Crystal  Symmetry  System  Functional  Remark  Result
RuF3 on Al/Ru-terminated RuAl(110)  -  -  optB88-vdW//rev-vdW-DF2  the same calculation in rev-vdW-DF2 missed its lab check on binding energies  adsorption Gibbs free energy ΔG_ads(T, p) at T = 200 °C and p = 10 Pa, harmonic approximation -3.85 eV; adsorption Gibbs free energy ΔG_ads(T, p) at T = 300 °C and p = 10 Pa, harmonic approximation -3.54 eV; adsorption Gibbs free energy ΔG_ads(T, p) at T = 400 °C and p = 10 Pa, harmonic approximation -3.24 eV
Ru(0001) with subsurface interstitial O  -  6 O adatoms per cell (10.5 nm⁻²), the most weakly bound one moved to its preferred subsurface site no deeper than 2.15 Å while the rest remain adsorbed  r2SCAN+rVV10 on rescaled rev-vdW-DF2 geometries  the same calculation in rev-vdW-DF2 missed its lab check on pure metals  relative energy vs. surface O 2.42 eV
monoclinic hafnium oxide  -  (Sr(Hf)–Ta(Hf)) defect complex, -2 charge state, S = 1/2, symmetry close to C1  PBEsol on HSE06 geometries  -  total hafnium spin population 0.17 electrons; total oxygen spin population 0.30 electrons; total strontium spin population 0.00 electrons; total tantalum spin population 0.53 electrons
titanium disilicide  #63  hafnium diffusion via vacancies, substituting for Ti, with an Ti vacancy partner, cell setting a < c < b, rich conditions bounded by the elemental phases or by spontaneous vacancy formation, other compounds neglected  optB86b-vdW on r2SCAN geometries  the same calculation in r2SCAN missed its lab check; diffusion in real samples may be far faster  Q with thermal equilibrium vacancies (Ti-rich limit) 8.10 eV; Q with thermal equilibrium vacancies (Si-rich limit) 6.40 eV
amorphous Ga-Zn mixed oxide with a molar Ga-to-Zn ratio of 5:1  -  Ga atom (with a share of the trapped electrons; neighbours O at 1.95, 1.96, 2.00 and 2.05 Å; nearest metal Ga at 2.46 Å; 1.81 Å from the defect) at an O vacancy (charge 0; the missing O was bonded to 3 Ga and 1 Zn; nearest metals Ga at 1.6 Å, Ga at 1.8 Å, Ga at 2.1 Å, Zn at 2.7 Å and Ga at 3.5 Å)  r2SCAN ΔSCF  not checked against measurements; a learned potential made the glass  Ga 2p binding energy relative to the average for gallium in the defect-free film -0.46 eV
amorphous In-Ga mixed oxide with a molar In-to-Ga ratio of 3:1  -  O atom (bonded to 3 In; 2.87 Å from the defect) at interstitial H (charge +1; as a hydroxyl; nearest metals In at 2.6 Å, In at 2.6 Å, In at 2.6 Å, In at 2.8 Å and In at 3.2 Å)  DFT (r2SCAN)  such values missed their lab check; a learned potential made the glass; includes a lasting rearrangement of the glass  ¹⁷O quadrupole coupling constant (C_Q) 4.72 MHz; quadrupolar asymmetry parameter ηQ 0.41
monoclinic zirconia  -  (Ge(Zr)–N(O)) defect complex, charge +3, on the O site with 3 Zr at 2.05 to 2.16 Å, atom: Zr with 6 O at 2.03 to 2.25 Å and 1 N at 2.50 Å, 2.3 Å from the defect  PBEsol ΔSCF on r2SCAN geometries  such values missed their lab check, which had only other elements  Zr 3d core-level shift relative to the perfect crystal 0.53 eV
gold  #225  tungsten diffusion via vacancies, substituting for Au, as a complex with a vacant Au site  RPBE on r2SCAN geometries  -  magnetic moment of W in the lowest-energy state 0.98 μB
germanium  #227  Te_Ge at the 90° Shockley partial, Burgers vector 1/6⟨112⟩, line along ⟨110⟩, glide plane (111), core structure: glide set, with the double-period reconstruction, one defect per 16.1 Å of line  DFT (r2SCAN)  this method missed its lab check in Si  defect–dislocation binding energy at EF = EV + 0.02 eV, positive for attraction 0.64 eV; defect–dislocation binding energy at EF = EV + 0.24 eV, positive for attraction 0.89 eV
MgZnO2 (Pmc21) with Al on 12.5% of the Zn sites (2.6×10²¹ cm⁻³)  -  ordered alloy, periodic array of neutral dopants, at the undoped r2SCAN lattice, no spin-orbit coupling  LAK on r2SCAN geometries  the same calculation in HSE06 missed its lab check  calculated ΔEg (undoped host, same electron density, jellium background) -0.029 eV; increase in the absorption threshold energy on adding the same number of electrons to the undoped host in jellium 1.556 eV; optical effective mass m*_opt of the dopant-free host with as many extra electrons and a uniform neutralizing background 0.595 m0; unscreened plasma frequency of the undoped host with the same number of electrons in a jellium background 2.48 eV
SiO2 on Si0.75Ge0.25(110) strained to Si  -  Si dangling bond (backed by three Si, a centre of the Pb family) near the interface, 0.7 Å into the Si0.75Ge0.25 from interface 2, total charge 0, reaction: Si• + HF → Si-F + H  hybrid DFT (HSE06)  one path at one site in one model; not checked against measurements  asymptotic reaction energy (separated reactants to separated products) 0.60 eV
N2O adsorbed on W(110)-(2×1)-O with 0.5 ML O in threefold hollows  -  coverage 0.88 per nm², reacted: split into N2 (on W) and O (on W), 1 N-O bond opened  r2SCAN+rVV10  not checked against measurements; other products may be lower  E_ads for reactive adsorption from the gas phase (negative if exothermic) -4.84 eV
a-Si3N4 surface model with 4.3 NH2 sites and 4.3 NH sites per nm²  -  etch step (*N)SiF3 + HF(g) + HF(g) → *NH + HF(g) + SiF4(g) (HF breaking the last Si-N back bond, with a second HF as the proton's relay; once the site has reacted with 2 HF; the site also has a dative bond to *NH2), reactant geometry at Si: r(Si–F) = 1.61, 1.61, 1.63 Å and r(Si–N) = 1.73, 2.15 Å, scissile bond 1.73 Å, A_cell = 1.16 nm²  r2SCAN+rVV10  one patch of a glass that a learned potential made; one site of one small amorphous model; the relay never takes the proton; the saddle covers only part of the step; the surface is metastable, as it has a lower form  zero-point contribution to the activation barrier measured from the adsorbed reactant -0.06 eV; zero-point vibrational energy (ZPVE) contribution to the transition state energy relative to isolated reactants 0.09 eV
gaseous LuMe  -  name: methyllutetium  binary-encounter-Bethe (BEB) theory on G0W0 levels//ωB97X-D3(BJ)  not checked against measurements  peak electron-impact total ionization cross section (TICS) 9.38 Å²; electron energy at which the ionization cross section peaks 63 eV
H3PO4-induced splitting of Si(OSiH3)F2-OSiH3 (SiO2 model cluster) at its Si–O bond under aqueous conditions  -  no additional explicit H2O molecules, 1 mol/L etchant, associative route  ωB97M-V/C-PCM//B3LYP-D4  this method missed its lab check; the change with temperature is unreliable  log10 k (Eyring, per bond, k in s⁻¹, 80 °C, 1 M etchant) 1.9; log10 k (Eyring, per bond, k in s⁻¹, 160 °C, 1 M etchant) 2.1
Ti/Al(111) (single adatom, B step, triangular microfacet)  -  -  DFT-PBEsol  the same calculation in r2SCAN+rVV10 missed its lab check on metal adatoms; the adatom is metastable, as it's lower once it enters or rearranges the surface; functionals disagree on its spin  adsorption energy at the step foot, relative to the free atom (negative = bound) -4.828 eV
clean GaSb(110)  -  etch step (*F)(*SbH)GaF2 → the surface without it + GaF3(g) (GaF3 leaving; once the site has reacted with 3 HF), in-plane supercell area: 1.58 nm2  RPBE//r2SCAN+rVV10  not checked against measurements; no saddle was found  reaction barrier 0.86 eV
(101) face of α-cristobalite (SiO2) bearing 4.9 single silanols (≡Si–OH) per square nanometre  -  reaction Ge-O-H* + GaMe3 → Ge-O-GaMe2* + CH4 (next cycle's ligand exchange; following O-H* + GeCl4 → O-GeCl3* + HCl and then O-GeCl3* + H2O → O-GeCl2(OH)* + HCl and then O-GeCl2(OH)* + H2O → O-GeCl(OH)2* + HCl and then O-GeCl(OH)2* + H2O → O-Ge(OH)3* + HCl; the grafted Ge is bonded to one O of the surface), computational cell spanning 1.63 nm^2  transition-state theory on rev-vdW-DF2//r2SCAN+rVV10  r2SCAN+rVV10 missed its lab check on barriers  log_10 k(300 °C) for barrier crossing by the adsorbed reactant (k in s⁻¹) 7.6; log_10 k(400 °C) for barrier crossing by the adsorbed reactant (k in s⁻¹) 8.4
single Ta adatom on clean InP(110)  -  -  r2SCAN+rVV10  a lower site may have been missed; the adatom is metastable, as it's lower once it enters or rearranges the surface; it lies within the top layers, so is no ordinary adatom  minimum adatom–P distance in the ground-state adsorption geometry 2.33 Å; adatom z coordinate at its ground-state site, with the clean surface's topmost atom at z = 0 -0.47 Å; Bader charge at the lowest-energy site 1.32 e; absolute value of the Hirshfeld-projected spin moment on the adatom, most stable site 0.11 μB
SiF3CH3* dissociation into CH3* and SiF3* on the Si/Ti-terminated Ti5Si3(0001) surface  -  -  optB88-vdW//rev-vdW-DF2  the same calculation in rev-vdW-DF2 missed its lab check; the program warned about an electronic state  forward barrier Ea,fwd, referenced to the adsorbed reactant 0.95 eV; apparent activation energy relative to the gas-phase reactant -0.45 eV
silicon  -  (Bi(Si)–V(Si)) defect complex, charge +1, spin 1, about Cs symmetry, nucleus: Bi with 3 Si at 2.74 to 2.77 Å, part of the defect, 3.31 Å from the atom with the most spin  hybrid DFT (HSE06)  the ground state is unsure; the isotropic part lacks core polarization  smallest-magnitude principal value of the ²⁰⁹Bi hyperfine tensor 3076 MHz; bismuth-209 hyperfine principal value, middle by magnitude 3098 MHz; bismuth-209 hyperfine principal value, largest by magnitude 3169 MHz
amorphous In-Ga mixed oxide with a molar In-to-Ga ratio of 1:5  -  O atom (neighbours Ga at 1.83 Å (which has 4 O), Ga at 1.88 Å (4 O), Ga at 2.14 Å (5 O)), no defects, quench #2, broadening = 1 eV, energy calibrated to expt. ZnO peak  r2SCAN with half a core hole  such values missed their lab check; a learned potential made the glass  O K-edge XANES onset energy at σ = 0.25 Mb 532.53 eV; centre of gravity of the oxygen K-edge X-ray absorption spectrum over 528–548 eV 539.04 eV; location of the 1st of 2 maxima in the O K-edge absorption cross-section 535.7 eV; absorption peak position E_peak at the O K edge (peak 2 of 2) 538.6 eV
OH-terminated α-Al2O3(0001) with 15.3 bridging OH nm⁻²  -  band of the O-H stretch of hydrogen-bonded OH bonded to two Al (the 2nd highest in wavenumber of 4 such; one mode per cell) at the reacting site after the step O-H* + (O)2HfCl2* → (O)3HfCl* + HCl (earlier: HfCl4 binds at O-H and loses Cl as HCl, then the grafted group loses Cl as HCl to another O-H), slab model with a cell area of 1.4 nm²  DFT-PBEsol  the product may have lower forms  average length of the bonds undergoing the stretching vibration 0.978 Å
c-indium oxide  -  (Ga(In)–O(i)) defect complex, most stable configuration of each charge state  DD-r2SCAN  the supercell may bias an open shell's anisotropy; not checked against measurements  lowest principal value of the elastic dipole tensor for q = +1, EF = E_VBM (positive = expansive) -2.6 eV; P2 (principal elastic dipole components ordered P1 ≤ P2 ≤ P3, positive = expansive), q = +1, EF = E_VBM 0.5 eV; highest principal component of the elastic dipole tensor, P_max (charge state +1, Fermi level at the valence band maximum, positive for expansion of the host) 5.9 eV